Calculated properties

r²SCAN+SOC gives a (100)-oriented Mg5In surface (Amm2) (t_film = 6.5 Å) an average DOS within approximately ±0.2 eV of the Fermi level of 0.522 states/eV per atom.

r2SCAN gives TiNb2C (P6_3/mmc) a mean atomic volume of 15.1 Å³/atom.

PBEsol gives substitutional Sb on the Rh site (SbRh) in L12 TiRh3 (substitution level 1/24) an energy of substitution of -0.76 eV.

HSE06 predicts that substitutional Sb on the Pt site (SbPt) in Sr3CuPtO6 (C2/c) (substitution level 1/4) (remark: not the ground state; doubtful) has a calculated max. energy gap near EF of 1.907 eV.

HISS predicts that substitutional Ge on the Ga site (GeGa) in Ga2S3 (I4_1md) (6.25% Ge-doped) has a calculated max. energy gap near EF of 1.759 eV, a calculated highest occupied to lowest unoccupied eigenvalue gap of 1.286 eV, a total spin moment per cell of 1 μB and a maximum site-projected spin moment of 0.211 μB. Measurements on undoped Ga2S3 (Cc) find a band gap of 3.4 eV.

r2SCAN gives Hf3Rh2PdGaAl2 (Cm) an average DOS within approximately ±0.4 eV of the Fermi level of 0.431 states/eV per atom.

r2SCAN predicts that a (010)-oriented La2ZnPtO6 surface (P2_1/c) (t_film = 11.4 Å) has a valence band maximum below the vacuum level of 5.40 eV.

vdW-DF-cx gives Hf4Zr2FeAs2 (Amm2) a mean atomic volume of 18.5 Å³/atom.

HSE06 predicts that substitutional Cu on the Ni site (CuNi) in NiSnO3 (R3c) (substitution level 1/8) has a calculated highest occupied to lowest unoccupied eigenvalue gap of 2.480 eV, a total spin moment per cell of 1 μB and a maximum site-projected spin moment of 1.699 μB.

PBEsol gives a (001)-oriented Ca3CrN3 surface (Cmcm) (t_film = 7.5 Å) a surface formation energy of 0.86 J m⁻².

r2SCAN gives FrCrSe2 (R-3m) a hole conductivity effective mass (directional harmonic mean) of 0.594 mₑ and a maximum site-projected spin moment of 3.181 μB.

PBEsol gives Ag2Cd4Tl2S7Cl (P1) (mid pair) a pair interaction energy (negative = attractive) of -0.884 eV.